DFT results

the gas-phase dissociative ionization e⁻ + WO2Me2 → W(O)Me2⁺ + O + 2 e⁻ was studied in PBE0-D3(BJ)//ωB97X-D3(BJ) (remark: not checked against measurements), where its thermochemical threshold E_th(0 K) equals 14.84 eV.
Within B2GP-PLYP-D3(BJ)//ωB97X-D3(BJ), SnF3⁻ formation by electron attachment to gas-phase SnF3I with loss of a neutral iodine atom (remark: not checked against measurements) is found to have a thermochemical threshold E_th(0 K) of -1.67 eV.